PBEsol on r²SCAN geometries run on metal-insulator-metal stack (amorphous Al2O3, Mo(110) electrodes, O excess of 6.2 atoms/nm²), Ti on Al's site (2.3 Å into the amorphous Al2O3 from the electrode's outer plane; nearest its centre are Ti at 0.0 Å, O at 1.9 Å and O at 2.0 Å) in a stack (remark: atoms' shifts narrowly missed their lab check; one small model of the interface; the stack has a lower, rebuilt form; includes a wider rearrangement of the stack; atoms move off their sites) finished: initial-state Mo 3d binding energy shift due to the defect, for a single atom 3.4 Å from the defect centre = -0.09 eV, initial-state O 1s binding energy shift due to the defect, for a single atom 3.5 Å from the defect centre = -0.18 eV, initial-state Al 2p binding energy shift due to the defect, for a single atom 3.6 Å from the defect centre = -0.07 eV